DFT results

## pristine Ta(110), surface Ta atom (bonded to H and 10 Ta, and to B of the adsorbate; 0.1 Å above the adsorbate-free surface's top heavy atom; one of 3 alike) beside the adsorbed product of the step BH3 → BH2* + H*, adsorption density 0.81 nm⁻²
PBEsol ΔSCF on r²SCAN+rVV10 geometries results
remark: its lab check passed, but had no case like this; the product may have lower forms
Ta 4f7/2 binding energy (referenced to the Fermi level, calibrated to one measured line): 21.90 eV
Ta 4f7/2 binding energy shift relative to the substrate peak: 0.33 eV